First-principles data

Calculations on alpha-nickel diphosphate (P2_1/c) with HSE06 yield a position of the strongest IR peak (HSE06) of 1058 cm^-1, a HSE06 integrated intensity of the strongest infrared band of 1594 km/mol per formula unit, a ΣI_IR/V (all modes, HSE06) of 69.11 km/mol per Å³, a fraction of the total IR intensity in the strongest line (HSE06) of 19 % and a HSE06 maximum zone-center phonon frequency without the non-analytical term correction of 1248 cm^-1.

Calculations on SnZr3O8 (I-42m) with HSE06 (remark: with a line 83% as strong at 418 cm⁻¹) yield a position of the strongest IR peak (HSE06) of 525 cm^-1.

With HSE06+D3, we obtain for ZrGeO3 (R-3) (remark: with a line 83% as strong at 413 cm⁻¹) a position of the strongest IR peak (HSE06) of 246 cm^-1.

Calculations on rhombohedral perovskite lanthanum cobaltate with HSE06 (remark: with a line 84% as strong at 437 cm⁻¹) yield a position of the strongest IR peak (HSE06) of 538 cm^-1.